First-principles data

clean W(110) compared with amorphous SiO₂ with an OH density of 4.1 nm⁻², initial uptake of (cyclopentadienyl)tris(dimethylamido)hafnium after the inhibitor acetic acid (100 Pa; a layer with a one-molecule gap in each cell wherever it stays), p_precursor = 10 Pa / transition-state theory on r2SCAN+rVV10 (no better than guessing on published processes) (remark: this method missed its lab check on sticking probabilities; first steps on ideal surfaces, not a film's selectivity; one patch of a glass that a learned potential made; the slab has a lower form; this approach missed its lab check on selectivity; uptake on SiO2 is rough; uptake on W(110) may be too low) / base-10 logarithm of the uptake rate on W(110) relative to SiO₂ at 150 °C: -26.9 / base-10 logarithm of the uptake rate on W(110) relative to SiO₂ at 250 °C: -22.1